Calculated properties

We ran ωB97M-V//ωB97X-D3(BJ) on the gas-phase dissociation Zr(OMe)4(NH3)⁺ → Zr(OMe)4⁺ + NH3 (remark: not checked against measurements) and found that its energy of dissociation at 0 K is 1.43 eV.
We ran ωB97M-V//ωB97X-D3(BJ) on the unimolecular decomposition of the isolated GeH2(C2H4) cation to GeH2 + C2H4⁺ (remark: not checked against measurements) and found that its energy of dissociation at 0 K is 3.10 eV.
We ran ωB97M-V//ωB97X-D3(BJ) on the gas-phase dissociation SnCl2(NHMe2)⁺ → SnCl(NHMe2) + Cl⁺ (remark: not checked against measurements) and found that its energy of dissociation at 0 K is 8.70 eV.
We ran ωB97M-V//ωB97X-D3(BJ) on the gas-phase dissociation Al(NEtMe2)⁺ → Al⁺ + NEtMe2 (remark: not checked against measurements; unsure, as CCSD(T) disagrees) and found that its energy of dissociation at 0 K is 1.89 eV.
We ran ωB97M-V//ωB97X-D3(BJ) on the fragmentation of gaseous ReOCl3⁺ to ReCl3⁺ and a neutral O atom (remark: not checked against measurements) and found that its energy of dissociation at 0 K is 5.45 eV.
When the gas-phase dissociation CFBr3⁻ → CBr3 + F⁻ is calculated with ωB97M-V//ωB97X-D3(BJ) (remark: not checked against measurements), the energy of dissociation at 0 K is 2.48 eV.
When the unimolecular decomposition of the isolated YCl2(SH) cation to YCl2 + SH⁺ is calculated with ωB97M-V//ωB97X-D3(BJ) (remark: not checked against measurements), the energy of dissociation at 0 K is 5.07 eV.
We ran ωB97M-V//ωB97X-D3(BJ) on ZrCl2I⁺ → I⁺ + ZrCl2 in the gas phase (remark: not checked against measurements; includes a large, rough spin-orbit shift) and found that its energy of dissociation at 0 K is 6.24 eV.
We ran ωB97M-V//ωB97X-D3(BJ) on NiBr⁺ → Br⁺ + Ni (gas phase) (remark: not checked against measurements; includes a large, rough spin-orbit shift; a ground state's spin is unsure) and found that its energy of dissociation at 0 K is 6.15 eV.
When the gas-phase dissociation Y(SMe)3⁺ → Y(SMe)2⁺ + SMe is calculated with ωB97M-V//ωB97X-D3(BJ) (remark: not checked against measurements), the energy of dissociation at 0 K is 1.58 eV.
We ran ωB97M-V//ωB97X-D3(BJ) on bond cleavage in gaseous W(O)H2⁻ yielding WH2⁻ and a neutral O atom (remark: not checked against measurements; a ground state's spin is unsure) and found that its energy of dissociation at 0 K is 8.12 eV.
We ran ωB97M-V//ωB97X-D3(BJ) on gas-phase elimination of an atomic oxygen anion from ZrO2⁻ to leave ZrO (remark: not checked against measurements; a ground state's spin is unsure; spin-contaminated) and found that its energy of dissociation at 0 K is 6.47 eV.